PtSeO₄ [C2/c]; HSE06; lattice thermal conductivity along the a axis at 300 K from the Boltzmann transport equation with HSE06 9.01 W/(m K); HSE06 phonon thermal conductivity in the b direction at 300 K from Boltzmann transport theory 5.83 W/(m K); κ_L along c at 300 K (HSE06, phonon BTE) 8.54 W/(m K); Λ at κ_cum/κ_L = 0.5 (HSE06 phonon BTE, 300 K) 43.4 nm; mean phonon thermal conductivity κ_ph at 300 K for isotopically pure material (Boltzmann transport, HSE06) 7.75 W/(m K); fraction of the scattering of heat-carrying phonons arising from four-phonon (4ph) processes in an HSE06 Boltzmann transport calculation at 300 K 27.0 %
Bi2WO6 [Aea2]; HSE06; lattice thermal conductivity along the a axis at 300 K from the Boltzmann transport equation with HSE06 2.30 W/(m K); HSE06 phonon thermal conductivity in the b direction at 300 K from Boltzmann transport theory 1.27 W/(m K); κ_L along c at 300 K (HSE06, phonon BTE) 2.57 W/(m K); Λ at κ_cum/κ_L = 0.5 (HSE06 phonon BTE, 300 K) 2.8 nm; mean phonon thermal conductivity κ_ph at 300 K for isotopically pure material (Boltzmann transport, HSE06) 2.05 W/(m K); fraction of the scattering of heat-carrying phonons arising from four-phonon (4ph) processes in an HSE06 Boltzmann transport calculation at 300 K 12.0 %
Zn₂SnSiN₄ [Pmn2₁]; HSE06; lattice thermal conductivity along the a axis at 300 K from the Boltzmann transport equation with HSE06 42.01 W/(m K); HSE06 phonon thermal conductivity in the b direction at 300 K from Boltzmann transport theory 34.57 W/(m K); κ_L along c at 300 K (HSE06, phonon BTE) 43.43 W/(m K); Λ at κ_cum/κ_L = 0.5 (HSE06 phonon BTE, 300 K) 399.3 nm; mean phonon thermal conductivity κ_ph at 300 K for isotopically pure material (Boltzmann transport, HSE06) 43.41 W/(m K); fraction of the scattering of heat-carrying phonons arising from four-phonon (4ph) processes in an HSE06 Boltzmann transport calculation at 300 K 3.4 %
spinel MgCr₂S₄; HSE06 (remark: without scattering by spins); lattice thermal conductivity along the a axis at 300 K from the Boltzmann transport equation with HSE06 22.53 W/(m K); HSE06 phonon thermal conductivity in the b direction at 300 K from Boltzmann transport theory 22.53 W/(m K); κ_L along c at 300 K (HSE06, phonon BTE) 22.53 W/(m K); mean phonon thermal conductivity κ_ph at 300 K for isotopically pure material (Boltzmann transport, HSE06) 23.12 W/(m K); highest principal lattice thermal conductivity at 300 K from the Peierls–Boltzmann equation with the HSE06 hybrid functional 22.53 W/(m K)
Cu₂CdO₄ [I4₁/a]; HSE06; lattice thermal conductivity along the a axis at 300 K from the Boltzmann transport equation with HSE06 6.08 W/(m K); HSE06 phonon thermal conductivity in the b direction at 300 K from Boltzmann transport theory 6.08 W/(m K); κ_L along c at 300 K (HSE06, phonon BTE) 8.98 W/(m K); Λ at κ_cum/κ_L = 0.5 (HSE06 phonon BTE, 300 K) 32.3 nm; mean phonon thermal conductivity κ_ph at 300 K for isotopically pure material (Boltzmann transport, HSE06) 7.13 W/(m K); fraction of the scattering of heat-carrying phonons arising from four-phonon (4ph) processes in an HSE06 Boltzmann transport calculation at 300 K 7.3 %
KTmO₂ [R3̄m]; HSE06; lattice thermal conductivity along the a axis at 300 K from the Boltzmann transport equation with HSE06 12.87 W/(m K); HSE06 phonon thermal conductivity in the b direction at 300 K from Boltzmann transport theory 12.87 W/(m K); κ_L along c at 300 K (HSE06, phonon BTE) 4.13 W/(m K); Λ at κ_cum/κ_L = 0.5 (HSE06 phonon BTE, 300 K) 33.8 nm; mean phonon thermal conductivity κ_ph at 300 K for isotopically pure material (Boltzmann transport, HSE06) 10.02 W/(m K); fraction of the scattering of heat-carrying phonons arising from four-phonon (4ph) processes in an HSE06 Boltzmann transport calculation at 300 K 8.9 %
orthorhombic Zr₃N₄; HSE06; lattice thermal conductivity along the a axis at 300 K from the Boltzmann transport equation with HSE06 3.31 W/(m K); HSE06 phonon thermal conductivity in the b direction at 300 K from Boltzmann transport theory 8.62 W/(m K); κ_L along c at 300 K (HSE06, phonon BTE) 3.88 W/(m K); Λ at κ_cum/κ_L = 0.5 (HSE06 phonon BTE, 300 K) 11.7 nm; mean phonon thermal conductivity κ_ph at 300 K for isotopically pure material (Boltzmann transport, HSE06) 5.35 W/(m K); fraction of the scattering of heat-carrying phonons arising from four-phonon (4ph) processes in an HSE06 Boltzmann transport calculation at 300 K 7.7 %
CuSnF6 [P-1]; HSE06 (remark: without scattering by spins); lattice thermal conductivity along the a axis at 300 K from the Boltzmann transport equation with HSE06 3.11 W/(m K); HSE06 phonon thermal conductivity in the b direction at 300 K from Boltzmann transport theory 2.44 W/(m K); κ_L along c at 300 K (HSE06, phonon BTE) 3.88 W/(m K); mean phonon thermal conductivity κ_ph at 300 K for isotopically pure material (Boltzmann transport, HSE06) 2.97 W/(m K); highest principal lattice thermal conductivity at 300 K from the Peierls–Boltzmann equation with the HSE06 hybrid functional 3.88 W/(m K)
NaAlO₂ [Pna2₁]; HSE06; lattice thermal conductivity along the a axis at 300 K from the Boltzmann transport equation with HSE06 7.51 W/(m K); HSE06 phonon thermal conductivity in the b direction at 300 K from Boltzmann transport theory 10.13 W/(m K); κ_L along c at 300 K (HSE06, phonon BTE) 8.56 W/(m K); Λ at κ_cum/κ_L = 0.5 (HSE06 phonon BTE, 300 K) 54.4 nm; mean phonon thermal conductivity κ_ph at 300 K for isotopically pure material (Boltzmann transport, HSE06) 8.75 W/(m K); fraction of the scattering of heat-carrying phonons arising from four-phonon (4ph) processes in an HSE06 Boltzmann transport calculation at 300 K 7.6 %
Rb₂MgGeTe₄ [I4̄2m]; HSE06; lattice thermal conductivity along the a axis at 300 K from the Boltzmann transport equation with HSE06 0.45 W/(m K); HSE06 phonon thermal conductivity in the b direction at 300 K from Boltzmann transport theory 0.45 W/(m K); κ_L along c at 300 K (HSE06, phonon BTE) 1.30 W/(m K); Λ at κ_cum/κ_L = 0.5 (HSE06 phonon BTE, 300 K) 8.1 nm; mean phonon thermal conductivity κ_ph at 300 K for isotopically pure material (Boltzmann transport, HSE06) 0.74 W/(m K); fraction of the scattering of heat-carrying phonons arising from four-phonon (4ph) processes in an HSE06 Boltzmann transport calculation at 300 K 15.5 %
CaFe2O4-type BaHo₂O₄; HSE06; lattice thermal conductivity along the a axis at 300 K from the Boltzmann transport equation with HSE06 4.22 W/(m K); HSE06 phonon thermal conductivity in the b direction at 300 K from Boltzmann transport theory 9.01 W/(m K); κ_L along c at 300 K (HSE06, phonon BTE) 3.71 W/(m K); Λ at κ_cum/κ_L = 0.5 (HSE06 phonon BTE, 300 K) 35.5 nm; mean phonon thermal conductivity κ_ph at 300 K for isotopically pure material (Boltzmann transport, HSE06) 5.66 W/(m K); fraction of the scattering of heat-carrying phonons arising from four-phonon (4ph) processes in an HSE06 Boltzmann transport calculation at 300 K 5.3 %
chalcopyrite MgGeAs₂; HSE06; lattice thermal conductivity along the a axis at 300 K from the Boltzmann transport equation with HSE06 15.05 W/(m K); HSE06 phonon thermal conductivity in the b direction at 300 K from Boltzmann transport theory 15.05 W/(m K); κ_L along c at 300 K (HSE06, phonon BTE) 17.16 W/(m K); Λ at κ_cum/κ_L = 0.5 (HSE06 phonon BTE, 300 K) 176.2 nm; mean phonon thermal conductivity κ_ph at 300 K for isotopically pure material (Boltzmann transport, HSE06) 16.13 W/(m K); fraction of the scattering of heat-carrying phonons arising from four-phonon (4ph) processes in an HSE06 Boltzmann transport calculation at 300 K 9.7 %
HfSnO₄ [Cmmm]; HSE06; lattice thermal conductivity along the a axis at 300 K from the Boltzmann transport equation with HSE06 28.11 W/(m K); HSE06 phonon thermal conductivity in the b direction at 300 K from Boltzmann transport theory 25.55 W/(m K); κ_L along c at 300 K (HSE06, phonon BTE) 47.93 W/(m K); Λ at κ_cum/κ_L = 0.5 (HSE06 phonon BTE, 300 K) 78.1 nm; mean phonon thermal conductivity κ_ph at 300 K for isotopically pure material (Boltzmann transport, HSE06) 34.50 W/(m K); fraction of the scattering of heat-carrying phonons arising from four-phonon (4ph) processes in an HSE06 Boltzmann transport calculation at 300 K 3.4 %
cubic pyrochlore Y₂Ge₂O₇; HSE06; lattice thermal conductivity along the a axis at 300 K from the Boltzmann transport equation with HSE06 6.39 W/(m K); HSE06 phonon thermal conductivity in the b direction at 300 K from Boltzmann transport theory 6.39 W/(m K); κ_L along c at 300 K (HSE06, phonon BTE) 6.39 W/(m K); Λ at κ_cum/κ_L = 0.5 (HSE06 phonon BTE, 300 K) 39.2 nm; mean phonon thermal conductivity κ_ph at 300 K for isotopically pure material (Boltzmann transport, HSE06) 6.43 W/(m K); fraction of the scattering of heat-carrying phonons arising from four-phonon (4ph) processes in an HSE06 Boltzmann transport calculation at 300 K 11.9 %
BiGaTeO₆ [P312]; HSE06; lattice thermal conductivity along the a axis at 300 K from the Boltzmann transport equation with HSE06 5.00 W/(m K); HSE06 phonon thermal conductivity in the b direction at 300 K from Boltzmann transport theory 5.00 W/(m K); κ_L along c at 300 K (HSE06, phonon BTE) 4.02 W/(m K); Λ at κ_cum/κ_L = 0.5 (HSE06 phonon BTE, 300 K) 16.1 nm; mean phonon thermal conductivity κ_ph at 300 K for isotopically pure material (Boltzmann transport, HSE06) 4.70 W/(m K); fraction of the scattering of heat-carrying phonons arising from four-phonon (4ph) processes in an HSE06 Boltzmann transport calculation at 300 K 9.9 %
CaTi(BO3)2 [R-3]; HSE06; lattice thermal conductivity along the a axis at 300 K from the Boltzmann transport equation with HSE06 9.92 W/(m K); HSE06 phonon thermal conductivity in the b direction at 300 K from Boltzmann transport theory 9.92 W/(m K); κ_L along c at 300 K (HSE06, phonon BTE) 5.80 W/(m K); Λ at κ_cum/κ_L = 0.5 (HSE06 phonon BTE, 300 K) 21.9 nm; mean phonon thermal conductivity κ_ph at 300 K for isotopically pure material (Boltzmann transport, HSE06) 8.67 W/(m K); fraction of the scattering of heat-carrying phonons arising from four-phonon (4ph) processes in an HSE06 Boltzmann transport calculation at 300 K 5.2 %